Computed values

Within PET-OMAD-S (machine-learned potential), V_Pd^{×} in AlAu8Pd2 (#2) (33-atom cell, from the pure elements) is found to have an energy of formation of 0.97 eV.
Au_Pd in Pd12W (#204) (1 in 24) was studied in DFT-PBEsol, where its density of states N(E) averaged over approximately EF ± 0.4 eV equals 1.045 states/eV per atom.
Within HSE12, potassium cyanide (KCN) (#9) is found to have a theoretical minimum direct band gap of 7.738 eV.
As measured, NpI3 (Cmcm) has a density of 6.82 g/cm³ (298 K). NpI3 (P63/m) was studied in DFT-PBEsol (remark: not the ground state), where its a-axis lattice constant equals 8.548 Å, its c lattice constant equals 4.530 Å, its D_calc equals 7.158 g/cm³, its average nearest-neighbour interatomic distance equals 3.206 Å and its shortest interatomic distance equals 3.206 Å.